TiTa₈AlC₆ (No. 187), [112̄0] axis strained uniaxially by -3% by r2SCAN meta-GGA -> uniaxial stress, positive in tension -12.31 GPa
RuCuAl₄ (No. 11), [001] axis strained uniaxially by +1.5% by DFT (PBEsol) (remark: doubtful) -> uniaxial stress, positive in tension 2.148 GPa
SrPdZnGe2 (I-4m2), +3% uniaxial strain along [100] by DFT (PBE) -> uniaxial stress, positive in tension 2.764 GPa
YLuO₃ (No. 161), uniaxially strained by +1.5% along [112̄0], zero transverse strain by DFT (PBEsol) -> uniaxial stress, positive in tension 4.127 GPa
FeCoNi (No. 44), [100] axis strained uniaxially by +2% by DFT (PBEsol) -> uniaxial stress, positive in tension 4.155 GPa
chalcopyrite CuInSe₂, uniaxially strained by +2% along [001], zero transverse strain by DFT (PBE) (remark: doubtful) -> uniaxial stress, positive in tension 1.510 GPa
Ti3V2N5 (R-3m), +1% uniaxial strain along [0001] by r2SCAN meta-GGA -> uniaxial stress, positive in tension 4.249 GPa
Ga6SbBi5 (Cm), -1.5% uniaxial strain along [010] by DFT (PBEsol) -> uniaxial stress, positive in tension -0.931 GPa
2H-CuInO₂, uniaxially strained by +3% along [0001], zero transverse strain by AM05 (remark: doubtful) -> uniaxial stress, positive in tension 9.331 GPa
Ba₂SnTiO₆ (No. 38), uniaxially strained by +3% along [010], zero transverse strain by DFT (PBEsol) -> uniaxial stress, positive in tension 6.748 GPa
W₂Rh₃Co₃ (No. 38), [001] axis strained uniaxially by +1% by SevenNet-l3i5 (machine-learned potential) -> uniaxial stress, positive in tension 1.725 GPa
alpha-NaOH (Cmcm), -1.5% uniaxial strain along [100] by LAK -> uniaxial stress, positive in tension -1.266 GPa